First-principles data

Within HSE03, NbSnTeS2Se (Cm) is found to have an electronic density of states near the Fermi level (within about 0.4 eV) of 0.322 states/eV per atom.

Within DFT-LDA, Vac_Ti^× in TiAl2 (Pmmn) (supercell of 24 atoms, under aluminum-rich conditions) (remark: doubtful: it includes the strain energy of another functional's geometry) is found to have a ΔEf of 1.8 eV.

BeZn3SeTe3 (Cm) was studied in SG4, where its average volume per atom equals 25 Å³/atom.

Within r2SCAN meta-GGA, Cs2SO3 (P-3m1) is found to have a hole eff. mass (directional harmonic avg.) of 2.349 mₑ.

Vac_Cl^× in Na2H4AlO4Cl (P4/nmm) (48 atoms per supercell, pure elements as reference) was studied in r2SCAN meta-GGA, where its ΔEf equals 4.6 eV.

The (11-20) surface of Pb2CdSnSe4 (R3m) (film 8.4 angstroms in thickness) was studied in HSE06 hybrid DFT, where its ionization energy equals 5.0 eV.

In3GaSe4Te4 (P1) was studied in HSE06 hybrid DFT, where its electron band mass equals 0.22 mₑ.

Cd_Ga in GeGa2O4 (Ama2) (site fraction 1/12) was studied in SOGGA, where its net magnetic moment of the simulation cell (spin only) equals 0.999 μ_B and its largest atomic spin magnetic moment equals 0.316 μ_B.

Bi_Te (next to 4 Ag and 2 Sb) in Ag3SbTe4 (C2/m) (site fraction 1/12) was studied in SCAN+rVV10, where its electronic density of states near the Fermi level (within about 0.4 eV) equals 0.422 states/eV per atom.

Within HSEsol, the (101) surface of Ti2Ni (I4/mcm) (film 13.2 angstroms in thickness) is found to have a work function φ of 3.8 eV.

Within r²SCAN+D3(BJ), the (100) surface of CaMgSb2 (Pmmn) (8.7 Å film) is found to have an E_vac − E_CBM of 3.6 eV.

Ca substituting for Ga in zinc-blende GaSb (F-43m) (1 in 16) was studied in HSE06 hybrid DFT, where its calculated maximum gap around the Fermi energy equals 0.553 eV and its calculated HOMO-LUMO gap equals 0.000 eV. As measured, undoped GaSb (zincblende, F-43m) has a band gap of 0.67 eV (300 K).

The (100) surface of BaAgSF (P4/nmm) (film 4.2 angstroms in thickness) was studied in BEEF-vdW, where its E_vac − E_CBM equals 3.3 eV.

Within r2SCAN meta-GGA, AuCu2Mg (F222) is found to have an elastic Debye temperature θD of 264.2 K.

Cl_i^× in InSbCl6 (P312) (24 atoms per supercell, pure elements as reference) was studied in MACE-MPA-0+D3(BJ) (machine-learned potential), where its ΔEf equals 0.1 eV.

The (010) surface of Pt3Pd2Ga (C2/m) (film 12.5 angstroms in thickness) was studied in HISS (remark: doubtful: it includes the strain energy of another functional's geometry), where its E_surf equals 1.8 J m⁻².